Computed values

r2SCAN predicts that a dilute solid solution of phosphorus in Ba2La3Si7 in P-62m has a P solution enthalpy of -1.27 eV, a P solution enthalpy at saturation of 1.12 eV, a lattice volume change per dissolved phosphorus atom of -0.2 Å³ and a change in heat of solution ΔH_sol on going from the elemental reference to saturation of 2.38 eV.

r2SCAN predicts that a dilute solid solution of phosphorus in YZrN2 in R-3m has a P solution enthalpy of -0.83 eV, a P solution enthalpy at saturation of 2.67 eV and a lattice volume change per dissolved phosphorus atom of 14.2 Å³.

r2SCAN predicts that a dilute solid solution of phosphorus in NaLaAgSi3 in Fmmm has a P solution enthalpy of -0.83 eV, a P solution enthalpy at saturation of 0.73 eV, a lattice volume change per dissolved phosphorus atom of -3.7 Å³ and a change in heat of solution ΔH_sol on going from the elemental reference to saturation of 1.56 eV.

PBEsol gives a dilute solid solution of phosphorus in B2 iron monosilicide a P solution enthalpy of -0.24 eV, a P solution enthalpy at saturation of 1.12 eV and a lattice volume change per dissolved phosphorus atom of 0.8 Å³.

r2SCAN predicts that a dilute solid solution of phosphorus in MgSi23 in Pm-3n has a P solution enthalpy of -0.21 eV, a P solution enthalpy at saturation of 1.39 eV and a lattice volume change per dissolved phosphorus atom of -6.0 Å³.

r2SCAN gives a dilute solid solution of phosphorus in Sc2Hf3N4 in P-3m1 a P solution enthalpy of -0.93 eV, a P solution enthalpy at saturation of 2.21 eV and a lattice volume change per dissolved phosphorus atom of 11.9 Å³.